Formula & Space group & System & Theory & Remark & Result \\
\hline
Ti4S5Te3 & P3m1 & on the lattice of Sn4S5Te3 & r2SCAN+D3(BJ) & - & lowest optical-branch frequency at the BZ center (negative for an imaginary mode) -115.4 cm^-1 \\
Co3CdO4 & R-3m, No. 166 & - & r2SCAN & not the ground state; doubtful: the run may have ended in a false, metastable or unconverged electronic or spin state & lowest optical-branch frequency at the BZ center (negative for an imaginary mode) -405.4 cm^-1 \\
TaWRu3Co3 & P4mm & - & TM & - & V/N 13.0 A^3/atom \\
NiFe7N2 & I4/mmm, No. 139 & - & rev-vdW-DF2 & - & computed energy band gap 0.00 eV \\
ZrCo3B & Pm-3m & - & LDA & without LO-TO splitting & highest phonon wavenumber at q = 0 (without LO–TO splitting) 718 cm^-1 \\
Ti6CSb & R-3, No. 148 & - & HISS+SOC & - & density of states N(E) averaged over approximately EF ± 0.2 eV 0.334 states/eV per atom \\
BeKN & Cmce, No. 64 & - & PBEsol & - & bulk modulus B 55 GPa \\
Pd4NiAu & P4/mmm & - & PBEsol & - & D_calc 13.17 g/cm³; mean nearest-neighbour (NN) spacing 2.657 Å; unit-cell edge length a 2.756 Å; lattice parameter c 11.31 Å; average nearest-neighbor distance at the 12-coordinate Pd site 2.735 Å \\
antiperovskite SnSr3O & - & - & HSE06 & - & lowest optical-branch frequency at the BZ center (negative for an imaginary mode) 85.28 cm^-1 \\
InBN2 & P-4m2 & - & PET-MAD-S 1.6 (machine-learned potential) & - & lowest optical-branch frequency at the BZ center (negative for an imaginary mode) 243.3 cm^-1; mean κ_lat (T = 300 K) 30.59 W/m·K; κL perpendicular to c at 300 K 32.01 W/m·K; phonon thermal conductivity along the c-axis at 300 K 27.77 W/m·K; Tr(κL)/3 at 300 K with zero isotopic mass variance 30.78 W/m·K \\
VPd & P4/mmm & - & r2SCAN & - & D_calc 9.419 g/cm³; mean nearest-neighbour (NN) spacing 2.665 Å; unit-cell edge length a 2.665 Å; lattice parameter c 3.907 Å; average nearest-neighbor distance at the 12-coordinate Pd site 2.698 Å \\
SnAg4 & C2/m, No. 12 & - & PBEsol & without LO-TO splitting & highest phonon wavenumber at q = 0 (without LO–TO splitting) 143 cm^-1 \\